Computed values

DFT (PBE) predicts that a (111) slab of L12 TiZn<sub>3</sub> in #221 (thickness t = 11.1 Å) (remark: doubtful: it includes the strain energy of another functional's geometry) has a surface energy of 1.40 J/m2.

DFT (PBE) predicts that a (110) slab of TiTaSi<sub>4</sub> in #22 (thickness t = 8.3 Å) has a surface energy of 2.39 J/m2.

DFT (PBEsol) predicts that neutral W on the Nb site in NbW<sub>2</sub>CN<sub>2</sub> in #5 (cell size N<sub>atoms</sub> = 24) has a mean outward shift of the defect site's first shell of neighbours of -0.021 Å and a largest shift of a host atom of 0.025 Å.

DFT (PBE) gives O substituting for N (site 3 of 8) in GeSi5N8 in Pm (1 in 16) a lattice constant a of 7.845 Å, a lattice constant b of 2.950 Å, a lattice constant c of 7.796 Å, a mean distance from the doped site to its 3 nearest neighbours of 1.881 Å and a change in volume per atom of 2.027 %.

DFT (PBEsol) predicts that ZnB2CSi in Pmn21 has a volume of 12.4 Å³/atom.

r2SCAN0 predicts that a neutral Sc vacancy in Sc2H3P3O9 in P63/m (34-atom cell) has a calculated widest gap near the Fermi level of 4.691 eV, a calculated gap between filled and empty levels of 2.772 eV, a net spin moment of the cell of 3 μB and a largest spin moment on one atom of 0.559 μB.

MACE-MPA-0 (machine-learned potential) predicts that zinc blende magnesia has an energy of formation of -2.74 eV/atom. In the lab, MgO (Fm-3m) shows a formation enthalpy of -603 kJ/mol (from combustion enthalpy of the element).

DFT (PBE) predicts that Ni2GeSi in P21 has a density of states within about 0.2 eV of the Fermi level of 0.389 states/eV per atom.